Simulation summary

Crystal, System, Theory, Remark, Result
(101) face of alpha-cristobalite SiO2 carrying 4.9 hydroxyls per square nanometre as single silanols, "surface O atom (bonded to H and Si, and to W of the adsorbate; donating an H bond to O; 0.1 Å below the adsorbate-free surface's top heavy atom) beside the adsorbed product of the step O-WCl4* + H2O → O-WCl3(OH)* + HCl (earlier: WCl5 binds at O-H and loses Cl as HCl), coverage 0.61 per nm²", r2SCAN ΔSCF on r2SCAN+rVV10 geometries, "its lab check passed, but had no case like this; the product may have lower forms", "EB(O 1s) (adsorbate-free surface E_vac = 0, calibrated to one experimental line) 539.25 eV; O 1s CLS relative to the substrate component 1.28 eV; O 1s core-level shift excluding final-state screening, relative to the same line of the substrate 1.34 eV; relaxation contribution to the O 1s chemical shift with respect to the substrate peak -0.06 eV"
monoclinic HfO2(-111) hydroxylated to 2.3 bridged and 2.3 terminal OH groups/nm², "surface O atom (bonded to H and Hf, and to Mg of the adsorbate; accepting an H bond from O; 0.2 Å above the adsorbate-free surface's top heavy atom) beside intact adsorbed MgCp2, coverage 0.76 per nm²", PBEsol ΔSCF on r2SCAN+rVV10 geometries, "its lab check passed, but had no case like this; partly dissociated, with a bond stretched by over 18%", "EB(O 1s) (adsorbate-free surface E_vac = 0, calibrated to one experimental line) 536.71 eV; O 1s CLS relative to the substrate component 1.36 eV"
clean (0001)-oriented α-Al2O3 surface, "surface O atom (bonded to 3 Al, and to W of the adsorbate; level with the adsorbate-free surface's top heavy atom; one of 2 alike) beside reacted WF6 (split into F4W (on Al and O) and 2 × F (on Al)), coverage 0.73 per nm²", PBEsol ΔSCF on r2SCAN+rVV10 geometries, "its lab check passed, but had no case like this; other products may be lower", "EB(O 1s) (adsorbate-free surface E_vac = 0, calibrated to one experimental line) 536.60 eV; O 1s CLS relative to the substrate component 1.13 eV"